First-principles data

Task: estimate the r2SCAN with HSE06 band edges result for Mg_Dy in dysprosium iodate [#14] (μi fixed by the host's decomposition phases) (remark: further charges may be stable).
Answer: defect formation energy of the 0 charge state for EF at the valence band edge 2.22 eV and defect formation energy of the -1 charge state for EF at the valence band edge 3.50 eV

Task: estimate the r2SCAN+rVV10 with HSE06 band edges result for Vac_O in C6H4N4O3Zn [#14] (Wyckoff position 4e at (0.29, 0.55, 0.7), chemical potentials fixed by the host's decomposition products) (remark: further charges may be stable; Its formation energy is below zero at every Fermi level, so either the crystal takes up this defect in bulk, or a competing phase that would limit it isn't listed).
Answer: defect formation energy of the 0 charge state for EF at the valence band edge -1.69 eV